compound & system & theory & remark & result \\
\hline
AlMeCl2 adsorbed on bare Si(100), with buckled dimers (p(2×2)) & undissociated, 0.85 molecules/nm² & RPBE-D3//r²SCAN+rVV10 & the same calculation in r2SCAN+rVV10 missed its lab check; counts from the monomer, though the vapour can be largely dimers; at best metastable, as a reacted form is lower in r2SCAN+rVV10 & binding energy to the surface (negative if bound) -1.78 eV \\
H₂O on Br/Mo(110) at an Br precoverage of 6.2 atoms/nm² & lateral cell area: 1.12 nm² & optB88-vdW//rev-vdW-DF2 & the same calculation in rev-vdW-DF2 missed its lab check on clean surfaces & ΔE_ads (negative for stable adsorption) -0.71 eV; weakening of adsorption relative to the clean surface (positive if weaker) -0.02 eV \\
H2Se adsorbed on hydroxylated α-Al2O3(0001), with 15.3 bridging OH per nm² & coverage 0.73 per nm², intact & RPBE-D3//r²SCAN+rVV10 & not checked against measurements & binding energy to the surface (negative if bound) -0.47 eV \\
HfCp(NMe2)3 adsorbed on 4H-SiC(0001), with one H on each top Si atom & undissociated, 1.02 molecules/nm² & RPBE-D3//r²SCAN+rVV10 & not checked against measurements & binding energy to the surface (negative if bound) -0.65 eV \\
adsorption structure of AlCl₃ on dehydrated a-SiO₂ bearing 1.4 free OH nm⁻² and strained, surface-exposed silicon atoms & undissociated, 0.69 molecules/nm² & ωB97M-V//r²SCAN+rVV10 & the same calculation in r2SCAN+rVV10 missed its lab check; one small patch, and a learned potential made the glass; counts from the monomer, though the vapour can be largely dimers; the surface is metastable, as it has a lower form; at best metastable, as a reacted form is lower in r2SCAN+rVV10 & binding energy to the surface (negative if bound) -1.61 eV \\
iPrOH adsorbed on β-Si3N4(0001) with 6.0 NH2 and 6.0 NH per nm² & coverage 0.67 per nm², intact & r²SCAN+rVV10 in VASP & not checked against measurements & binding energy to the surface (negative if bound) -0.61 eV \\
phenol adsorbed on bare Ir(111) & undissociated, 0.98 molecules/nm² & rev-vdW-DF2 & the same calculation in r2SCAN+rVV10 missed its lab check & binding energy to the surface (negative if bound) -2.11 eV \\
CoCp2 adsorbed on amorphous HfO2 with 6.7 OH per nm² & undissociated, 0.84 molecules/nm² & RPBE-D3//r²SCAN+rVV10 & not checked against measurements; one small patch, and a learned potential made the glass & binding energy to the surface (negative if bound) -1.09 eV \\